A neutral native oxygen interstitial (Oᵢ) in Ba₂IrO₄ (barium iridium oxide) (#139) (35-atom cell, from the pure elements) was studied in PBE (remark: doubtful: it includes the strain energy of another functional's geometry), where its formation energy equals 1.41 eV.
A neutral vacant oxygen site (VO) (next to 2 Al, 1 Ga and 1 In) in ordered In₀.₅GaAl₀.₅O₃ (#8) (30-atom cell, from the pure elements) was studied in PBE+D3 (remark: doubtful: it includes the strain energy of another functional's geometry), where its formation energy equals 4.20 eV.
A neutral vacant niobium site (VNb) (next to 3 S and 3 Se) in ordered NbS₀.₅Se₁.₅ (#156) (24-atom cell, from the pure elements) was studied in r2SCAN+rVV10 (remark: doubtful: it includes the strain energy of another functional's geometry), where its formation energy equals 4.97 eV.
Within PBEsol, a neutral aluminum vacancy (VAl) (site 2 of 2) in dhcp aluminum (36-atom cell, from the pure elements) (remark: doubtful) is found to have a formation energy of 0.81 eV.
A neutral Li vacancy in LiAl (R-3m) (under +2% of biaxial strain in the (111) plane, 32-atom cell, Li-rich) was studied in PBEsol, where its formation energy equals 0.50 eV.
Within PET-MAD-S 1.6 (machine-learned potential), a neutral P-on-Ga antisite (site 2 of 2) in Ga3AlP4 (Pmm2) (32-atom cell, from the pure elements) is found to have a formation energy of 2.52 eV.
Within vdW-DF-cx, a neutral vacant selenium site (VSe) (site 5 of 6) in ordered Sb₂Se₁.₅Te₁.₅ (#6) (40-atom cell, from the pure elements) (remark: doubtful: it includes the strain energy of another functional's geometry) is found to have a formation energy of 1.47 eV.
Within PET-MAD-S 1.6 (machine-learned potential), a neutral bismuth antisite on the gallium site (BiGa) (site 2 of 2) in In-Ga-Bi compound InGa₂Bi₃ (#156) (24-atom cell, from the pure elements) is found to have a formation energy of 0.67 eV.